r2SCAN+rVV10 gives PtH2Br4 (P-1) an n-type DOS effective mass of 1.8 m_0, a N_c at 300 K of 6.3e+19 cm⁻³, a ΔE to next CB of 2.38 eV, a hole effective mass m_p* of 1.7 m_0, an effective hole mass for density of states calculations of 3.7 m_0 and a hole effective density of states (Nv) at 300 K of 1.8e+20 cm⁻³. r2SCAN+U gives Ti₃GeO₇ (P2₁/m, #11) an n-type DOS effective mass of 3.2 m_0, a N_c at 300 K of 1.4e+20 cm⁻³, a ΔE to next CB of 0.02 eV, a hole effective mass m_p* of 2.5 m_0, an effective hole mass for density of states calculations of 5.7 m_0 and a hole effective density of states (Nv) at 300 K of 3.4e+20 cm⁻³. r2SCAN+rVV10 predicts that Be₂LiKCl₆ (R3̄, #148) has an n-type DOS effective mass of 0.47 m_0, a N_c at 300 K of 8e+18 cm⁻³, a ΔE to next CB of 0.11 eV, a hole effective mass m_p* of 9.1 m_0, an effective hole mass for density of states calculations of 23 m_0 and a hole effective density of states (Nv) at 300 K of 2.7e+21 cm⁻³. r2SCAN+rVV10 gives PtBaCl₄ (I4̄m2, #119) an n-type DOS effective mass of 2.3 m_0, a N_c at 300 K of 8.7e+19 cm⁻³, a ΔE to next CB of 3.12 eV, a hole effective mass m_p* of 8.1 m_0, an effective hole mass for density of states calculations of 14 m_0 and a hole effective density of states (Nv) at 300 K of 1.3e+21 cm⁻³. r2SCAN+rVV10 predicts that NbOICl₂ (C2, #5) has an n-type DOS effective mass of 7.8 m_0, a N_c at 300 K of 5.4e+20 cm⁻³, a ΔE to next CB of 0.04 eV, a hole effective mass m_p* of 3.0 m_0, an effective hole mass for density of states calculations of 3.6 m_0 and a hole effective density of states (Nv) at 300 K of 1.7e+20 cm⁻³. r²SCAN gives KSc2F7 (Cmmm) an n-type DOS effective mass of 3.4 m_0, a N_c at 300 K of 1.6e+20 cm⁻³, a ΔE to next CB of 0.15 eV, a hole effective mass m_p* of 8.6 m_0, an effective hole mass for density of states calculations of 19 m_0 and a hole effective density of states (Nv) at 300 K of 2.1e+21 cm⁻³. r²SCAN predicts that ScCdCsF₆ (Imma, #74) has an n-type DOS effective mass of 0.62 m_0, a N_c at 300 K of 1.2e+19 cm⁻³, a ΔE to next CB of 0.97 eV, a hole effective mass m_p* of 3.3 m_0, an effective hole mass for density of states calculations of 4.4 m_0 and a hole effective density of states (Nv) at 300 K of 2.3e+20 cm⁻³. r²SCAN gives WSm₆O₁₂ (R3̄, #148) an n-type DOS effective mass of 13 m_0, a N_c at 300 K of 1.2e+21 cm⁻³, a ΔE to next CB of 0.05 eV, a hole effective mass m_p* of 3.5 m_0, an effective hole mass for density of states calculations of 11 m_0 and a hole effective density of states (Nv) at 300 K of 9e+20 cm⁻³. r2SCAN+rVV10 gives C17H11NO (Pc) an n-type DOS effective mass of 6.9 m_0, a N_c at 300 K of 4.6e+20 cm⁻³, a ΔE to next CB of 0.00 eV, a hole effective mass m_p* of 3.7 m_0, an effective hole mass for density of states calculations of 4.3 m_0 and a hole effective density of states (Nv) at 300 K of 2.2e+20 cm⁻³. r2SCAN+rVV10 gives Ba5Se4S (Immm) an n-type DOS effective mass of 1.0 m_0, a N_c at 300 K of 2.6e+19 cm⁻³, a ΔE to next CB of 0.04 eV, a hole effective mass m_p* of 0.86 m_0, an effective hole mass for density of states calculations of 2.2 m_0 and a hole effective density of states (Nv) at 300 K of 8e+19 cm⁻³. r2SCAN+U gives UYLi₂F₈ (I4̄, #82) an n-type DOS effective mass of 3.2 m_0, a N_c at 300 K of 1.4e+20 cm⁻³, an energy separation to the next conduction band of the same spin of 0.00 eV, a ΔE from CBM to opposite-spin CBM of 0.17 eV, an effective hole mass for density of states calculations of 45 m_0 and a hole effective density of states (Nv) at 300 K of 7.5e+21 cm⁻³. r²SCAN gives Ba₂C₄O₄N₄ (P1̄, #2) an n-type DOS effective mass of 2.9 m_0, a N_c at 300 K of 1.2e+20 cm⁻³, a ΔE to next CB of 0.25 eV, a hole effective mass m_p* of 19 m_0, an effective hole mass for density of states calculations of 15 m_0 and a hole effective density of states (Nv) at 300 K of 1.5e+21 cm⁻³. r2SCAN+rVV10 predicts that La3Te4Br (Pnma) has an n-type DOS effective mass of 0.51 m_0, a N_c at 300 K of 9.1e+18 cm⁻³, a ΔE to next CB of 0.25 eV, a hole effective mass m_p* of 0.70 m_0, an effective hole mass for density of states calculations of 0.88 m_0 and a hole effective density of states (Nv) at 300 K of 2.1e+19 cm⁻³. r²SCAN predicts that fluoborite (Mg₃BO₃F₃) has an n-type DOS effective mass of 0.52 m_0, a N_c at 300 K of 9.3e+18 cm⁻³, a ΔE to next CB of 1.75 eV, a hole effective mass m_p* of 47 m_0, an effective hole mass for density of states calculations of 37 m_0 and a hole effective density of states (Nv) at 300 K of 5.6e+21 cm⁻³. r2SCAN+U predicts that Ho₃CeK₄O₈ (R3̄m, #166) has an n-type DOS effective mass of 0.47 m_0, a N_c at 300 K of 8e+18 cm⁻³, an energy separation to the next conduction band of the same spin of 0.12 eV, a ΔE from CBM to opposite-spin CBM of 0.10 eV, an effective hole mass for density of states calculations of 13 m_0 and a hole effective density of states (Nv) at 300 K of 1.2e+21 cm⁻³. r²SCAN gives silver chromium diselenide (AgCrSe₂) (R3̄m, #166) an n-type DOS effective mass of 2.4 m_0, a N_c at 300 K of 9.1e+19 cm⁻³, an energy separation to the next conduction band of the same spin of 0.70 eV, a hole effective mass m_p* of 0.92 m_0, an effective hole mass for density of states calculations of 1.3 m_0 and a hole effective density of states (Nv) at 300 K of 3.9e+19 cm⁻³. r²SCAN gives PbTiO3 (Cc) an n-type DOS effective mass of 1.1 m_0, a N_c at 300 K of 2.8e+19 cm⁻³, a ΔE to next CB of 0.30 eV, a hole effective mass m_p* of 2.4 m_0, an effective hole mass for density of states calculations of 11 m_0 and a hole effective density of states (Nv) at 300 K of 8.7e+20 cm⁻³. r²SCAN gives CuHo₂B₈O₁₆ (Pbam, #55) an n-type DOS effective mass of 21 m_0, a N_c at 300 K of 2.5e+21 cm⁻³, an energy separation to the next conduction band of the same spin of 0.00 eV, a ΔE from CBM to opposite-spin CBM of 3.02 eV, a hole effective mass m_p* of 10 m_0 and an effective hole mass for density of states calculations of 5.3 m_0. r2SCAN+rVV10 gives ordered FrBr₀.₇₅Cl₀.₂₅ (Pm3̄m, #221) an n-type DOS effective mass of 0.34 m_0, a N_c at 300 K of 5e+18 cm⁻³, a ΔE to next CB of 0.87 eV, a hole effective mass m_p* of 2.0 m_0, an effective hole mass for density of states calculations of 11 m_0 and a hole effective density of states (Nv) at 300 K of 9.6e+20 cm⁻³. r²SCAN predicts that AmTl₂P₄O₁₂ (I4̄, #82) has an n-type DOS effective mass of 1.4 m_0, a N_c at 300 K of 4e+19 cm⁻³, an energy separation to the next conduction band of the same spin of 0.72 eV, a ΔE from CBM to opposite-spin CBM of 0.08 eV, an effective hole mass for density of states calculations of 11 m_0 and a hole effective density of states (Nv) at 300 K of 9.4e+20 cm⁻³. r2SCAN+U predicts that FeTlTeO₆ (P3̄1c, #163) has an n-type DOS effective mass of 0.25 m_0, a N_c at 300 K of 3.2e+18 cm⁻³, an energy separation to the next conduction band of the same spin of 1.59 eV, a hole effective mass m_p* of 6.9 m_0, an effective hole mass for density of states calculations of 12 m_0 and a hole effective density of states (Nv) at 300 K of 1.1e+21 cm⁻³. r²SCAN predicts that PbSeO4 (I41/a) has an n-type DOS effective mass of 1.5 m_0, a N_c at 300 K of 4.4e+19 cm⁻³, a ΔE to next CB of 1.14 eV, a hole effective mass m_p* of 1.5 m_0, an effective hole mass for density of states calculations of 3.9 m_0 and a hole effective density of states (Nv) at 300 K of 1.9e+20 cm⁻³. r²SCAN gives GaCuSrF₆ (C2, #5) an n-type DOS effective mass of 0.64 m_0, a N_c at 300 K of 1.3e+19 cm⁻³, a ΔE to next CB of 3.59 eV, a hole effective mass m_p* of 25 m_0, an effective hole mass for density of states calculations of 22 m_0 and a hole effective density of states (Nv) at 300 K of 2.6e+21 cm⁻³. r²SCAN predicts that RaReO4 (I41/a) has an n-type DOS effective mass of 6.1 m_0, a N_c at 300 K of 3.8e+20 cm⁻³, an energy separation to the next conduction band of the same spin of 0.02 eV, a hole effective mass m_p* of 19 m_0, an effective hole mass for density of states calculations of 18 m_0 and a hole effective density of states (Nv) at 300 K of 1.8e+21 cm⁻³.